Lu4HfTi3O14 in R-3m by r²SCAN+U -> mass per unit volume 8.03 g cm⁻³, formation energy ΔEcp relative to the most competing phases 31 meV atom⁻¹
MgMo2C3 in P63/mmc by GGA-PBEsol -> mass per unit volume 6.68 g cm⁻³, formation energy ΔEcp relative to the most competing phases 288 meV atom⁻¹, density of states at the Fermi energy 0.48 per eV per atom